When FrGdMo2O8 (P-3m1) is calculated with r2SCAN+U, the energy above hull is 29 meV/atom, the density is 4.33 g/cm³ and the formation energy with spin-orbit coupling is -2.487 eV/atom. We ran r2SCAN on ScMgAu2Zn2 (P-3m1, No. 164) and found that its states at the Fermi level per eV per atom of its element (Sc 3d) is 1.24, its states at the Fermi level per eV per atom of its element (Au 5d) is 0.064 and its states at the Fermi level per eV per atom of its element (Zn 3d) is 0.007. When Ba2AlSn2 (Ibam, No. 72) is calculated with r2SCAN, the plasma frequency is 2.65 eV, the rms Fermi velocity is 4.44 ×10⁵ m/s, the resistivity times mean free path is 32.6 ×10⁻¹⁶ Ω m², the lowest plasma frequency is 1.28 eV, the highest plasma frequency is 3.75 eV and the resistivity times mean free path along best axis is 17.3 ×10⁻¹⁶ Ω m². We ran r2SCAN+rVV10 on CaBr2·4H2O (P-1, No. 2) and found that its volume is 11.3 Å³/atom. We ran r2SCAN on Hf3CBi (Cmcm) and found that its interband ε2 (3 eV) is 10 and its interband ε2 (5 eV) is 12. We ran r2SCAN on CaIr2Ge2 (P4/nmm) and found that its mean Bader charge (Ca) is 1.45 e, its mean Bader charge (Ir) is -1.09 e and its mean Bader charge (Ge) is 0.36 e. We ran r2SCAN+rVV10 on C3H8N10O (P-1, No. 2) and found that its electrons per atom (filled shells, N 2p) is 3.5 and its band centre from the valence band top (filled shells, N 2p) is -5.15 eV. When Ag6In (R-3) is calculated with r2SCAN, the formation energy is 0.01 eV/atom. We ran r2SCAN on Na2PbMgF6 (R3, No. 146) and found that its electron mass (in the ab plane) is 1.0 m_e and its electron mass (along c) is 0.90 m_e. When Ca2Al2Sn2O9 (Pbcn, No. 60) is calculated with HSE06, the computed least direct gap is 4.84 eV, the computed band gap with spin-orbit coupling is 4.84 eV and the computed least direct gap with spin-orbit coupling is 4.84 eV. We ran r2SCAN+rVV10 shifted to the HSE06 gap on Cs2Sr2BiP (P4mm, No. 99) and found that its refractive index at 589 nm (across c) is 3.05 and its refractive index at 589 nm (along c) is 3.18. We ran r2SCAN on Nb2PdSn (P21/m) and found that its states at Fermi level with spin-orbit coupling is 0.55 per eV per atom.